Calculated properties

Formula, Symmetry, System, Method, Remark, Result
HfTiSe2Te2, -, "sheet, on the lattice of HfZrSe2Te2", PBE, -, avg. NN distance rNN 2.692 Å; vertical distance between the top and bottom atoms 3.247 Å; average distance from the Ti site to its 6 nearest neighbors 2.723 Å
Ag1 Ga1 S4 Zn2, Pmn2₁, constrained to the AgCd₂GaS₄ lattice, r2SCAN, -, avg. NN distance rNN 2.411 Å; average distance from the Zn site to its 4 nearest neighbors 2.453 Å
rock-salt CaSe, Fm-3m, +2.25% shear strain between [001] and [110], PBEsol, -, avg. NN distance rNN 2.938 Å; d_min(Ca–first shell) 2.938 Å; distance from calcium to the furthest atom in its first coordination sphere 2.938 Å
Ba1 Ca1 Hf2 O6, P4/mmm, constrained to the BaSrHf₂O₆ lattice, r2SCAN, -, avg. NN distance rNN 2.243 Å; average distance from the Ca site to its 12 nearest neighbors 2.916 Å
Ga2Sb2S3Te2Se, -, sheet, PBEsol, -, avg. NN distance rNN 2.486 Å; vertical distance between the top and bottom atoms 6.975 Å; a 3.736 Å; length of lattice vector b 14.82 Å; average distance from the Ga site to its 5 nearest neighbors 2.622 Å
Al7 Co1, Pmmm, "ε_biax = +1.5% in the (001) plane, all other strains zero", PBEsol, -, avg. NN distance rNN 2.642 Å; d_min(Al–first shell) 2.473 Å; distance from aluminum to the furthest atom in its first coordination sphere 2.965 Å
Be1 S5 Zn4, I4̄m2, constrained to the BeZn₄Se₅ lattice, PBE, -, avg. NN distance rNN 2.419 Å; average distance from the S site to its 4 nearest neighbors 2.435 Å
Ag2 In1 Sn1, P3m1, "ε_biax = +2% in the (0001) plane, all other strains zero", PBEsol, -, avg. NN distance rNN 2.914 Å; d_min(Sn–first shell) 2.943 Å; distance from tin to the furthest atom in its first coordination sphere 3.325 Å
In2Al4AsPSb4, P3m1, on the lattice of Ga2Al4AsPSb4, PBE, -, avg. NN distance rNN 2.559 Å; average distance from the In site to its 4 nearest neighbors 2.710 Å
ZrS2, -, "sheet, +0.75% uniaxial strain along a shortest lattice vector", LDA, -, avg. NN distance rNN 2.526 Å; vertical distance between the top and bottom atoms 2.870 Å; d_min(Zr–first shell) 2.526 Å; distance from zirconium to the furthest atom in its first coordination sphere 2.532 Å; in-plane strain perpendicular to the loading direction -0.144 %
Sb2SeTe2, -, "sheet, -0.5% biaxial strain in its plane", PBE, -, avg. NN distance rNN 2.970 Å; vertical distance between the top and bottom atoms 7.319 Å; d_min(Se–first shell) 2.834 Å; distance from selenium to the furthest atom in its first coordination sphere 2.834 Å
ordered W₀.₅Mo₀.₅, R3̄m, constrained to the NbMo lattice, PBEsol, -, avg. NN distance rNN 2.708 Å; average distance from the W site to its 6 nearest neighbors 2.708 Å
Cd1 Mg2 Se4 Zn1, Pm, "+2% strain along the [100] axis, no transverse cell relaxation", PBE, -, avg. NN distance rNN 2.570 Å; d_min(Se–first shell) 2.517 Å; distance from selenium to the furthest atom in its first coordination sphere 2.710 Å
thallium tetrafluoroaluminate, P4/mmm, "+3% strain along the [001] axis, no transverse cell relaxation", PBEsol, -, avg. NN distance rNN 2.000 Å; d_min(Al–first shell) 1.799 Å; distance from aluminum to the furthest atom in its first coordination sphere 1.823 Å
Al2 Ca1 Ge2, P3̄m1, constrained to the CaAl₂Si₂ lattice, PBEsol, -, avg. NN distance rNN 2.609 Å; average distance from the Ge site to its 4 nearest neighbors 2.540 Å
Mo1 Se4 Ti1, -, two-dimensional structure, PBEsol, -, avg. NN distance rNN 2.521 Å; vertical distance between the top and bottom atoms 3.309 Å; a 3.318 Å; length of lattice vector b 5.825 Å; average distance from the Ti site to its 6 nearest neighbors 2.541 Å
Al1 Ga1 In2 O6, Cm, "ε_biax = +3% in the (001) plane, all other strains zero", PBE, -, avg. NN distance rNN 1.951 Å; d_min(Ga–first shell) 1.957 Å; distance from gallium to the furthest atom in its first coordination sphere 2.273 Å
Pb2GeSe3, P3m1, P3m1 order with 17% unlike pairs, PBEsol, "doubtful: the cells may differ in a second way, such as a distortion that only some of them made, so their differences needn't come from the stated change", avg. NN distance rNN 2.936 Å
HfZrN2, P-3m1, "+1.5% uniaxial strain along [11-20], other dimensions held", r2SCAN, -, avg. NN distance rNN 2.267 Å; d_min(N–first shell) 2.255 Å; distance from nitrogen to the furthest atom in its first coordination sphere 2.314 Å
Cd2OS, P3m1, "+3.6% biaxial strain in the (0001) plane, other dimensions held", PBEsol, -, avg. NN distance rNN 2.314 Å; d_min(Cd–first shell) 2.200 Å; distance from cadmium to the furthest atom in its first coordination sphere 2.568 Å
TaC2, P6/mmm, on the lattice of TaB2, PBE, -, avg. NN distance rNN 2.008 Å; average distance from the C site to its 3 nearest neighbors 1.791 Å
In4P3As, R3m, +3.38% shear strain between [1-100] and [0001], PBEsol, -, avg. NN distance rNN 2.554 Å; d_min(In–first shell) 2.545 Å; distance from indium to the furthest atom in its first coordination sphere 2.630 Å
In3Al2P3As2, Imm2, on the lattice of Ga3Al2P3As2, PBEsol, -, avg. NN distance rNN 2.357 Å; average distance from the In site to its 4 nearest neighbors 2.452 Å
anhydrous magnesium chloride, -, two-dimensional structure, PBEsol, -, avg. NN distance rNN 2.497 Å; vertical distance between the top and bottom atoms 2.750 Å; a 3.610 Å; average distance from the Cl site to its 3 nearest neighbors 2.497 Å
La3 O6 Y1, R3̄, "ε_biax = -3% in the (0001) plane, all other strains zero", PBE, -, avg. NN distance rNN 2.279 Å; d_min(O–first shell) 2.238 Å; distance from oxygen to the furthest atom in its first coordination sphere 2.482 Å
C2 Si1 Ti1, P3m1, constrained to the HfSiC₂ lattice, PBE, -, avg. NN distance rNN 2.013 Å; average distance from the Ti site to its 4 nearest neighbors 2.094 Å
C2 Mo1 Ti1, R3̄m, "+2.4% strain along the [0001] axis, no transverse cell relaxation", r2SCAN, -, avg. NN distance rNN 2.182 Å; d_min(C–first shell) 2.178 Å; distance from carbon to the furthest atom in its first coordination sphere 2.196 Å
In1 Li2 Lu1 O4, I4̄m2, constrained to the Li₂ScInO₄ lattice, PBEsol, -, avg. NN distance rNN 2.125 Å; average distance from the Lu site to its 6 nearest neighbors 2.164 Å
TiCo2Ni, P4/mmm, on the lattice of FeCo2Ni, PBEsol, -, avg. NN distance rNN 2.457 Å; average distance from the Ti site to its 12 nearest neighbors 2.462 Å
NbW2IrO8, Cmmm, +3.38% shear strain between [100] and [010], PBE, -, avg. NN distance rNN 1.991 Å; d_min(Nb–first shell) 2.044 Å; distance from niobium to the furthest atom in its first coordination sphere 2.053 Å
O6 Ru1 Sr2 Ti1, P4/mmm, constrained to the Sr₂HfRuO₆ lattice, PBE, -, avg. NN distance rNN 2.190 Å; average distance from the Ti site to its 6 nearest neighbors 2.021 Å
aluminum orthotantalate, Cmc2₁, constrained to the ScTaO₄ lattice, PBE, -, avg. NN distance rNN 1.862 Å